Simulation summary

compound	case	functional	remark	result
gaseous HfF4(NH3)	name: amminetetrafluorohafnium	G0W0@ωB97X-D3(BJ)//ωB97X-D3(BJ)	not checked against measurements	binding energy of occupied level 1 counted down from the HOMO, degenerate levels counted once 13.4 eV; binding energy of occupied level 2 counted down from the HOMO, degenerate levels counted once 14.1 eV; binding energy of occupied level 3 counted down from the HOMO, degenerate levels counted once 14.6 eV; binding energy of occupied level 4 counted down from the HOMO, degenerate levels counted once 15.2 eV; binding energy of occupied level 5 counted down from the HOMO, degenerate levels counted once 15.7 eV; binding energy of occupied level 6 counted down from the HOMO, degenerate levels counted once 15.7 eV
gaseous CH2BrI	name: bromoiodomethane	G0W0@ωB97X-D3(BJ)//ωB97X-D3(BJ)	-	binding energy of occupied level 1 counted down from the HOMO, degenerate levels counted once 9.9 eV; binding energy of occupied level 2 counted down from the HOMO, degenerate levels counted once 10.8 eV; binding energy of occupied level 3 counted down from the HOMO, degenerate levels counted once 13.4 eV; binding energy of occupied level 4 counted down from the HOMO, degenerate levels counted once 14.5 eV; binding energy of occupied level 5 counted down from the HOMO, degenerate levels counted once 16.3 eV
gaseous TaF	name: tantalum monofluoride	G0W0@ωB97X-D3(BJ)//ωB97X-D3(BJ)	not checked against measurements	binding energy of occupied level 1 counted down from the HOMO, degenerate levels counted once 7.2 eV; binding energy of occupied level 2 counted down from the HOMO, degenerate levels counted once 7.8 eV; binding energy of occupied level 3 counted down from the HOMO, degenerate levels counted once 8.5 eV; binding energy of occupied level 4 counted down from the HOMO, degenerate levels counted once 16.0 eV; binding energy of occupied level 5 counted down from the HOMO, degenerate levels counted once 16.8 eV; binding energy of occupied level 6 counted down from the HOMO, degenerate levels counted once 36.5 eV
gaseous SiF3(NCO)	name: trifluoro(isocyanato)silane	G0W0@ωB97X-D3(BJ)//ωB97X-D3(BJ)	-	binding energy of occupied level 1 counted down from the HOMO, degenerate levels counted once 12.7 eV; binding energy of occupied level 2 counted down from the HOMO, degenerate levels counted once 16.1 eV; binding energy of occupied level 3 counted down from the HOMO, degenerate levels counted once 16.6 eV; binding energy of occupied level 4 counted down from the HOMO, degenerate levels counted once 17.2 eV; binding energy of occupied level 5 counted down from the HOMO, degenerate levels counted once 17.2 eV; binding energy of occupied level 6 counted down from the HOMO, degenerate levels counted once 18.3 eV
gaseous FeOBr2	name: dibromooxoiron	G0W0@ωB97X-D3(BJ)//ωB97X-D3(BJ)	not checked against measurements	binding energy of occupied level 1 counted down from the HOMO, degenerate levels counted once 10.7 eV; binding energy of occupied level 2 counted down from the HOMO, degenerate levels counted once 10.8 eV; binding energy of occupied level 3 counted down from the HOMO, degenerate levels counted once 11.0 eV; binding energy of occupied level 4 counted down from the HOMO, degenerate levels counted once 11.1 eV; binding energy of occupied level 5 counted down from the HOMO, degenerate levels counted once 11.3 eV; binding energy of occupied level 6 counted down from the HOMO, degenerate levels counted once 11.4 eV
gaseous BMe(NEt2)	name: (diethylamido)(methyl)boron	G0W0@ωB97X-D3(BJ)//ωB97X-D3(BJ)	not checked against measurements	binding energy of occupied level 1 counted down from the HOMO, degenerate levels counted once 7.1 eV; binding energy of occupied level 2 counted down from the HOMO, degenerate levels counted once 9.5 eV; binding energy of occupied level 3 counted down from the HOMO, degenerate levels counted once 12.1 eV; binding energy of occupied level 4 counted down from the HOMO, degenerate levels counted once 12.6 eV; binding energy of occupied level 5 counted down from the HOMO, degenerate levels counted once 12.8 eV; binding energy of occupied level 6 counted down from the HOMO, degenerate levels counted once 13.3 eV
gaseous Mg(NMe2)	name: (dimethylamido)magnesium	G0W0@ωB97X-D3(BJ)//ωB97X-D3(BJ)	not checked against measurements	binding energy of occupied level 1 counted down from the HOMO, degenerate levels counted once 7.3 eV; binding energy of occupied level 2 counted down from the HOMO, degenerate levels counted once 7.4 eV; binding energy of occupied level 3 counted down from the HOMO, degenerate levels counted once 10.6 eV; binding energy of occupied level 4 counted down from the HOMO, degenerate levels counted once 10.9 eV; binding energy of occupied level 5 counted down from the HOMO, degenerate levels counted once 12.4 eV; binding energy of occupied level 6 counted down from the HOMO, degenerate levels counted once 13.2 eV
gaseous MnCp(CO)(PF3)	name: carbonyl(cyclopentadienyl)(trifluorophosphine)manganese	G0W0@ωB97X-D3(BJ)//ωB97X-D3(BJ)	not checked against measurements; a ground state's spin is unsure	binding energy of occupied level 1 counted down from the HOMO, degenerate levels counted once 7.0 eV; binding energy of occupied level 2 counted down from the HOMO, degenerate levels counted once 7.5 eV; binding energy of occupied level 3 counted down from the HOMO, degenerate levels counted once 7.6 eV; binding energy of occupied level 4 counted down from the HOMO, degenerate levels counted once 8.1 eV; binding energy of occupied level 5 counted down from the HOMO, degenerate levels counted once 8.4 eV; binding energy of occupied level 6 counted down from the HOMO, degenerate levels counted once 9.1 eV
gaseous SrO	name: strontium monoxide	G0W0@ωB97X-D3(BJ)//ωB97X-D3(BJ)	-	binding energy of occupied level 1 counted down from the HOMO, degenerate levels counted once 6.0 eV
gaseous Si(SH)2	name: bis(sulfanyl)silicon	G0W0@ωB97X-D3(BJ)//ωB97X-D3(BJ)	-	binding energy of occupied level 1 counted down from the HOMO, degenerate levels counted once 9.2 eV; binding energy of occupied level 2 counted down from the HOMO, degenerate levels counted once 9.9 eV; binding energy of occupied level 3 counted down from the HOMO, degenerate levels counted once 11.2 eV; binding energy of occupied level 4 counted down from the HOMO, degenerate levels counted once 12.0 eV; binding energy of occupied level 5 counted down from the HOMO, degenerate levels counted once 13.7 eV; binding energy of occupied level 6 counted down from the HOMO, degenerate levels counted once 14.1 eV
gaseous PH(tBu)	name: (tert-butyl)hydridophosphorus	G0W0@ωB97X-D3(BJ)//ωB97X-D3(BJ)	not checked against measurements	binding energy of occupied level 1 counted down from the HOMO, degenerate levels counted once 8.8 eV; binding energy of occupied level 2 counted down from the HOMO, degenerate levels counted once 9.7 eV; binding energy of occupied level 3 counted down from the HOMO, degenerate levels counted once 10.1 eV; binding energy of occupied level 4 counted down from the HOMO, degenerate levels counted once 11.6 eV; binding energy of occupied level 5 counted down from the HOMO, degenerate levels counted once 12.2 eV; binding energy of occupied level 6 counted down from the HOMO, degenerate levels counted once 13.4 eV
gaseous TiCl4	name: titanium tetrachloride	G0W0@ωB97X-D3(BJ)//ωB97X-D3(BJ)	not checked against measurements	binding energy of occupied level 1 counted down from the HOMO, degenerate levels counted once 12.0 eV; binding energy of occupied level 2 counted down from the HOMO, degenerate levels counted once 13.0 eV; binding energy of occupied level 3 counted down from the HOMO, degenerate levels counted once 13.3 eV; binding energy of occupied level 4 counted down from the HOMO, degenerate levels counted once 13.7 eV; binding energy of occupied level 5 counted down from the HOMO, degenerate levels counted once 14.1 eV; binding energy of occupied level 6 counted down from the HOMO, degenerate levels counted once 25.1 eV
gaseous c-C5H10	name: cyclopentane	G0W0@ωB97X-D3(BJ)//ωB97X-D3(BJ)	-	binding energy of occupied level 1 counted down from the HOMO, degenerate levels counted once 11.6 eV; binding energy of occupied level 2 counted down from the HOMO, degenerate levels counted once 11.9 eV; binding energy of occupied level 3 counted down from the HOMO, degenerate levels counted once 11.9 eV; binding energy of occupied level 4 counted down from the HOMO, degenerate levels counted once 12.1 eV; binding energy of occupied level 5 counted down from the HOMO, degenerate levels counted once 14.4 eV; binding energy of occupied level 6 counted down from the HOMO, degenerate levels counted once 16.3 eV
gaseous MoCp2(OMe)2	name: bis(cyclopentadienyl)dimethoxomolybdenum	G0W0@ωB97X-D3(BJ)//ωB97X-D3(BJ)	not checked against measurements	binding energy of occupied level 1 counted down from the HOMO, degenerate levels counted once 6.3 eV; binding energy of occupied level 2 counted down from the HOMO, degenerate levels counted once 7.7 eV; binding energy of occupied level 3 counted down from the HOMO, degenerate levels counted once 8.3 eV; binding energy of occupied level 4 counted down from the HOMO, degenerate levels counted once 8.7 eV; binding energy of occupied level 5 counted down from the HOMO, degenerate levels counted once 9.2 eV; binding energy of occupied level 6 counted down from the HOMO, degenerate levels counted once 9.8 eV
gaseous GaCl2(SMe)	name: dichloro(methanethiolato)gallium	G0W0@ωB97X-D3(BJ)//ωB97X-D3(BJ)	-	binding energy of occupied level 1 counted down from the HOMO, degenerate levels counted once 10.0 eV
gaseous ZrCl2	name: zirconium dichloride	G0W0@ωB97X-D3(BJ)//ωB97X-D3(BJ)	not checked against measurements	binding energy of occupied level 1 counted down from the HOMO, degenerate levels counted once 7.6 eV; binding energy of occupied level 2 counted down from the HOMO, degenerate levels counted once 8.0 eV; binding energy of occupied level 3 counted down from the HOMO, degenerate levels counted once 11.9 eV; binding energy of occupied level 4 counted down from the HOMO, degenerate levels counted once 12.2 eV; binding energy of occupied level 5 counted down from the HOMO, degenerate levels counted once 12.4 eV; binding energy of occupied level 6 counted down from the HOMO, degenerate levels counted once 13.3 eV